First-principles data

formula; case; theory; remark; oxygen-17 quadrupolar coupling C_Q [MHz]
amorphous InGaZnO4; "O atom (bonded to 2 In and 2 Zn; 3.25 Å from the defect) at an O vacancy (charge 0; the missing O was bonded to 1 In and 3 Zn; nearest metals Zn at 1.6 Å, In at 1.7 Å, Zn at 1.8 Å, Zn at 2.8 Å and Zn at 3.3 Å)"; LAK on r2SCAN geometries; "such values missed their lab check; a learned potential made the glass; includes a lasting rearrangement of the glass"; -2.57